Simulation summary

PBE0-D3(BJ)//ωB97X-D3(BJ) run on gas-phase reaction Ru(C2H5)Cp(CO) + SiH(OSiH3)3 → RuH(Si(OSiH3)3)(C2H5)Cp(CO), second reactant: a molecular model of a hydride; surface modeled: silica (remark: not checked against measurements) finished: Δ‡H at 298 K (singlet PES, referenced to separated reactants) = 34.6 kJ/mol
transition-state theory on r2SCAN+rVV10 run on a-Ta₂O₅ (4.7 OH/nm²), MoO2Cl2 adsorbed on a full inhibitor layer of ethanol (bound by EtOH + OH* → C2H5O* + H2O; 4.7 per nm²), less one molecule per cell,, 1.27 nm² supercell, gas pressure 10 Pa (remark: not checked against measurements; one patch of a glass that a learned potential made; the slab has a lower form; with estimated vibrations) finished: log10 of the equilibrium fractional coverage by the intact molecule at 400 °C, ignoring reactions = -5.7